[r2SCAN+DMFT at 600 K with a fixed double counting, paramagnetic, with an assumed rate for phonons] Al1 Fe1 Si1 (space group I4mm, No. 107): DMFT Seebeck coefficient at 600 K = -64.4 μV/K
[r2SCAN+DMFT at 600 K with a fixed double counting, paramagnetic, with an assumed rate for phonons] Fe1 Ni6 Ti1 (space group Fm-3m, No. 225), double counting: fixed, bands: r2scan, kelvin: 600 (remark: sensitive to the assumed scattering): DMFT Seebeck coefficient at 600 K = 30.8 μV/K
[r2SCAN+DMFT at 600 K with a fixed double counting, paramagnetic, with an assumed rate for phonons] Ni6Ir7 (space group R-3m) (remark: with mostly assumed scattering): DMFT Seebeck coefficient at 600 K = -16.2 μV/K